Simulation summary

1. hexagonal PtYbP in P-6m2: the Boltzmann equation for a metal (on r²SCAN's electron-phonon coupling, with PBEsol's spin-orbit correction) maximum-to-minimum directional resistivity ratio 4.28